Formula	System	Theory	Average bond length for the stretching mode [angstrom]
α-cristobalite SiO2(101) with a single-silanol density of 4.9 nm⁻²	band of the O-H stretch of weakly hydrogen-bonded OH bonded to Si (one mode per cell) at the reacting site before the step O-SiMe3* + SiH2Cl2 → O-SiH2Cl* + SiMe3Cl (earlier: SiMe3(NMe2) binds at O-H and loses NMe2 as HNMe2), cell covering 1.6 square nanometres	rev-vdW-DF2	0.981